Simulation summary

We ran ωB97M-V//ωB97X-D3(BJ) on the reactant complex of the gas-phase ligand exchange Si(CH3)3(N(CH3)2) + AlCl3 → SiCl(CH3)3 + Al(N(CH3)2)Cl2 (singlet state) (remark: not checked against measurements) and found that its H_rel (298 K, separated reactants as zero) is -171.9 kJ/mol. We ran scalar-relativistic ωB97M-V on an isolated Na⁰–Kr⁰ atom pair (lowest state identified, atoms colliding head-on, vs. initial relative kinetic energy) (remark: not checked against measurements) and found that its distance of closest approach r0 at E = 1000 eV is 0.4672 Å and its distance of closest approach r0 at E = 3000 eV is 0.3059 Å. We ran hybrid DFT (HSE06) on oxygen diffusing interstitially in AlAs (aluminum arsenide) (path: the lowest for long-range travel, charge -2) (remark: a rival form or path lies close; not checked against measurements) and found that its lowest principal value of the elastic dipole difference, saddle point minus orientation-averaged ground state (positive = expansive) is -9.3 eV, its middle principal value of the elastic dipole difference between the transition state and the orientational average of the ground state, positive for expansion is -7.3 eV and its ΔP_max, largest principal elastic dipole of the transition state after subtracting the orientation-averaged ground-state dipole (positive for dilatation of the crystal) is 9.8 eV. We ran DD-PBE0 on HSE06 geometries on a gallium–nitrogen divacancy in GaN (gallium nitride) (charge -1, spin 1/2, about C1 symmetry, nucleus: Ga with 4 N at 1.93 to 1.95 Å, 1.93 Å from the atom with the most spin) (remark: the isotropic part lacks core polarization) and found that its ⁶⁹Ga isotropic hyperfine coupling is -91.0 MHz and its anisotropic part (A∥ − a_iso)/2 of the ⁶⁹Ga hyperfine interaction is 3.31 MHz. When the aqueous [VOF₂(HF)(H₂O)₂]⁺ ion (distorted octahedron, spin multiplicity 1) is calculated with B3LYP-D4/C-PCM with no outer waters, the shortest vanadium–fluorine bond length is 1.747 Å, the largest vanadium–fluorine bond distance is 1.753 Å, the bond length from V to HF is 2.504 Å, the bond length R(V–O_oxo) is 1.546 Å, the shortest V–Ow bond distance is 2.007 Å and the longest V–water bond distance is 2.046 Å. When an O atom (neighbours Zn at 1.91 Å (which has 4 O), Zn at 2.04 Å (5 O), Zn at 2.06 Å (4 O), In at 2.14 Å (6 O)) in a-InGaZnO₄ at a low density of 5.53 g/cm³ (pristine, quenched model 1, 1 eV broadening, energies calibrated against the measured ZnO peak) is calculated with r²SCAN with a full core hole (remark: such values missed their lab check; a learned potential made the glass), the onset energy of the oxygen K-edge NEXAFS spectrum at the 0.25 Mb level is 532.00 eV, the centroid energy of the O K-edge absorption spectrum between 528 and 548 eV is 538.42 eV, the O K-edge NEXAFS peak position (1st of 4) is 534.2 eV, the O K-edge absorption peak energy (2nd of 4 peaks) is 539.0 eV, the position of the 3rd of 4 oxygen K-edge X-ray absorption peaks is 543.3 eV and the 4th peak energy in O K-XANES (of 4 peaks) is 546.1 eV. We ran RPBE on fcc copper bicrystal with a Σ3 [11̄0] asymmetric tilt boundary joining (221̄) and (001) planes (remark: the same calculation in r2SCAN missed its lab check) and found that its grain boundary energy per unit area is 0.516 J/m². We ran rev-vdW-DF2 on Al(CH₂CHCH₂)(C₂H₅)₂* on Al/Ir-terminated IrAl(110) (remark: this method missed its lab check) and found that its E_ads (negative if bound) is -2.94 eV and its formation energy referenced to solid Al and gas-phase CH₄ and H₂ is 3.22 eV. When interstitial Si in 4H-SiC (space group P63mc) (net spin 1 μB at charge +1 and 0 μB at charge 0) is calculated with DFT (r2SCAN) (remark: a lower state was found; one charge is never the lowest (negative U); such values missed their lab check), the PL band width W(0 K) for electron capture by the +1 state is 0.38 eV and the spectral width of the emission at T = 0 K (h⁺ capture, initial q = 0) is 0.38 eV. When a 3R-like WSi₂N₄ homobilayer with the stacking sequence AbBcBbA BcCaCcB (site letters run upward through the stack, cations lowercase and anions uppercase) is calculated with optB86b-vdW (remark: not checked against measurements), the calculated bandgap energy is 1.9 eV. We ran a collision-limit estimate on ωB97M-V//PBE0-D3(BJ) on the gas-phase reaction Si(SiMe3)(NMe2)3 → Si(NMe2)3 + SiMe3 (remark: not checked against measurements) and found that its log10(k∞,max/s⁻¹) at 200 °C is -17.1, its log10(k∞,max/s⁻¹) at 300 °C is -10.6 and its log10(k∞,max/s⁻¹) at 400 °C is -6.1. We ran r²SCAN+rVV10 on an Al atom (bonded to 3 Cl, and to N of the surface) of intact adsorbed AlCl3 on Si(100)-(2×1), with one NH2 and one H on each dimer, and every NH2 on the same side of the row (coverage 0.85 per nm²) and found that its smallest bonded Al–Cl distance is 2.11 Å, its d_max(Al–Cl) is 2.13 Å, its adsorbate–surface Al–N bond length is 1.95 Å and its vertical offset Δz from the highest non-H atom of the pre-adsorption surface is 1.6 Å. When CH₂NH bound to the silicon-terminated (101̄1) face of hexagonal-phase MoSi₂ is calculated with rev-vdW-DF2 (remark: this method missed its lab check), the E_ads (negative if bound) is -2.13 eV and the ΔEf (vs. CH₄(g), NH₃(g), H₂(g)) is 0.27 eV. When the gas-phase ion-pair dissociation e⁻ + GeFI → GeF⁺ + I⁻ + e⁻ is calculated with r²SCAN-D4//ωB97X-D3(BJ) (remark: not checked against measurements), the thermodynamic threshold energy at 0 K is 7.60 eV. We ran B2GP-PLYP-D3(BJ)//ωB97X-D3(BJ) on the gas-phase electron-impact dissociative ionization e + Sr(OH)₂ → Sr(OH)⁺ + OH + 2e (remark: not checked against measurements) and found that its thermodynamic threshold energy at 0 K is 9.52 eV. We ran B2GP-PLYP-D3(BJ)//ωB97X-D3(BJ) on RuOCl → RuCl + O (gas phase) (remark: not checked against measurements; a ground state's spin is unsure) and found that its D_0 is 4.87 eV.